Computed values

Q: What does r2SCAN give for KOTl [#12]?
A: The elastic stiffness constant C$_{46}$ is -2.7 GPa.

Q: What does r2SCAN give for AlGa$_{2}$Sc$_{2}$ [#127]?
A: The elastic stiffness constant C$_{11}$ is 166 GPa, the elastic stiffness constant C$_{12}$ is 48.9 GPa, the elastic stiffness constant C$_{13}$ is 58.3 GPa, the elastic stiffness constant C$_{33}$ is 151 GPa, the elastic stiffness constant C$_{44}$ is 83.5 GPa and the elastic stiffness constant C$_{66}$ is 55.9 GPa.

Q: What does r2SCAN give for Hf2RhIr [Cmcm]?
A: The elastic stiffness constant C$_{44}$ is 104 GPa, the elastic stiffness constant C$_{55}$ is 95.3 GPa and the elastic stiffness constant C$_{66}$ is 60.2 GPa.

Task: estimate the r2SCAN result for Co$_{2}$IrSc$_{5}$ [#140].
Answer: elastic stiffness constant C$_{11}$ 139 GPa, elastic stiffness constant C$_{12}$ 87.8 GPa, elastic stiffness constant C$_{13}$ 78.3 GPa, elastic stiffness constant C$_{33}$ 119 GPa, elastic stiffness constant C$_{44}$ 21.4 GPa and elastic stiffness constant C$_{66}$ 25.3 GPa

Task: estimate the r2SCAN+rVV10 result for C$_{2}$H$_{7}$BaO$_{8}$P [#14].
Answer: elastic stiffness constant C$_{44}$ 25.8 GPa, elastic stiffness constant C$_{55}$ 19.5 GPa, elastic stiffness constant C$_{66}$ 19.2 GPa, elastic stiffness constant C$_{15}$ -5.2 GPa, elastic stiffness constant C$_{25}$ -2.6 GPa and elastic stiffness constant C$_{35}$ 0.0 GPa

Task: estimate the r2SCAN result for BaO$_{6}$Pt$_{2}$ [#162].
Answer: elastic stiffness constant C$_{11}$ 182 GPa, elastic stiffness constant C$_{12}$ 109 GPa, elastic stiffness constant C$_{13}$ 60.1 GPa, elastic stiffness constant C$_{33}$ 106 GPa, elastic stiffness constant C$_{44}$ 33.2 GPa and elastic stiffness constant C$_{15}$ 13.0 GPa

Q: What does r2SCAN give for CaFeMnP$_{2}$ [#119]?
A: The elastic stiffness constant C$_{11}$ is 146 GPa, the elastic stiffness constant C$_{12}$ is 46.0 GPa, the elastic stiffness constant C$_{13}$ is 29.8 GPa, the elastic stiffness constant C$_{33}$ is 45.0 GPa, the elastic stiffness constant C$_{44}$ is 23.1 GPa and the elastic stiffness constant C$_{66}$ is 56.4 GPa.

Q: What does r2SCAN give for AuNb$_{2}$Rh [#123]?
A: The elastic stiffness constant C$_{11}$ is 283 GPa, the elastic stiffness constant C$_{12}$ is 214 GPa, the elastic stiffness constant C$_{13}$ is 154 GPa, the elastic stiffness constant C$_{33}$ is 369 GPa, the elastic stiffness constant C$_{44}$ is 135 GPa and the elastic stiffness constant C$_{66}$ is 153 GPa.